Calculated properties

With DD-PBE0, we obtain for V_O defect in amorphous InGaZnO4 with a low density of 5.24 g/cm³ (N = 168 atoms, sample 8, EF − E_CBM = 0, with respect to ½O2) (remark: a learned potential made the glass; not checked against measurements) a defect formation energy at the lowest-energy site, q = +2 of 3.73 eV.